HSE06 run on Ta4Os2NiPdSn4 (space group I-4), +1.5% biaxial strain in the (001) plane finished: average volume per atom = 19.6 Å3/atom
PBEsol run on Na3NbS2Se2 (space group Cmm2) finished: lowest zone-center optical phonon frequency (negative if imaginary) = 32.46 cm-1
LDA run on W2FeB2 (space group P4/mbm), uniaxial strain ∥ [001]: +0.5% finished: calculated band gap = 0.00 eV
r2SCAN+D3(BJ)-ATM run on C16H11BrO (space group P21/c), at 3 GPa finished: directionally averaged hole effective mass (harmonic mean) = 2.627 mₑ
PBEsol run on Co2Cu (space group P2/m) finished: net magnetization = 1.08 Bohr magnetons per atom
r²SCAN run on MnSO4 (space group Cmcm) finished: longest center-to-vertex distance in the O coordination polyhedron = 1.500 Å
r²SCAN run on CuHgScTe3 (space group Cm) finished: calculated band gap = 0.94 eV
vdW-DF-cx run on ScPt2Zn (space group P4/mmm) (remark: doubtful) finished: mean Fermi velocity ⟨vF⟩ = 7.410 10⁵ m/s
SevenNet-0 (machine-learned potential) run on ordered Hg0.2Mg0.8S (space group I-4) finished: formation energy from the elements = -1.15 eV/atom
r²SCAN run on VSn2 (space group P6222) finished: formation energy from the elements = 0.16 eV/atom
PBEsol run on Y2Ni2CGe2 (space group C2/m) finished: average volume per atom = 15.8 Å3/atom
HSE06 run on ordered Hf0.5Zr0.5IrCoIn (space group P-4m2) finished: net magnetization = 0.25 Bohr magnetons per atom